1. NbN on InGaP2(001): DFT-r2SCAN interfacial energy σ 1.19 J m⁻²
2. AlGaSb2(001)/RhGa interface: DFT-r2SCAN interfacial energy σ 0.68 J m⁻²
3. gallium nitride (0001)/ScCu interface: DFT-r2SCAN interfacial energy σ -1.14 J m⁻²
4. zinc oxide (0001)/diiron arsenide interface: DFT-r2SCAN interfacial energy σ 1.23 J m⁻²
5. β-Ga2O3(010)/molybdenum mononitride interface: DFT-r2SCAN interfacial energy σ 0.89 J m⁻²
6. AlGaN2(10-10)/HfNi2Si2 interface: DFT-r2SCAN interfacial energy σ 1.46 J m⁻²
7. CdZnTe2(001)/lanthanum interface: DFT-r2SCAN interfacial energy σ -2.92 J m⁻²
8. InAlP2(110)/titanium monoantimonide interface: DFT-r2SCAN interfacial energy σ 0.74 J m⁻²
9. 6H-SiC(0001)/CrPt3 interface: DFT-r2SCAN interfacial energy σ 0.38 J m⁻²
10. gallium nitride (000-1)/indium triphosphide interface: DFT-r2SCAN interfacial energy σ 1.29 J m⁻²
11. Ho on GaN(10-10): DFT-r2SCAN interfacial energy σ -1.77 J m⁻²
12. aluminum nitride (0001)/dysprosium interface: DFT-r2SCAN interfacial energy σ 0.09 J m⁻²
13. 3C-SiC(110)/TiIr interface: DFT-r2SCAN interfacial energy σ 0.82 J m⁻²
14. Er on InGaP2(001): DFT-r2SCAN interfacial energy σ -3.29 J m⁻²
15. VN on ZnSe(001): DFT-r2SCAN interfacial energy σ 1.08 J m⁻²
16. ZrSi on AlGaAs2(001): DFT-r2SCAN interfacial energy σ 0.73 J m⁻²
17. Cd2SeTe(001)/CoGa3 interface: DFT-r2SCAN interfacial energy σ 0.78 J m⁻²
18. zinc oxide (10-10)/CoIn2 interface: DFT-r2SCAN interfacial energy σ 0.81 J m⁻²
19. Co on GaSb(001): DFT-r2SCAN interfacial energy σ 1.36 J m⁻²
20. InGaAs2(110)/ytterbium interface: DFT-r2SCAN interfacial energy σ -3.01 J m⁻²
21. TaGe2 on H-terminated diamond(001): DFT-r2SCAN interfacial energy σ 1.58 J m⁻²
22. InGaP2(110)/PdCu interface: DFT-r2SCAN interfacial energy σ 0.00 J m⁻²
23. Cr3Si on AlGaN2(0001): DFT-r2SCAN interfacial energy σ 2.47 J m⁻²
24. germanium(111)/tantalum nitride interface: DFT-r2SCAN interfacial energy σ 0.84 J m⁻²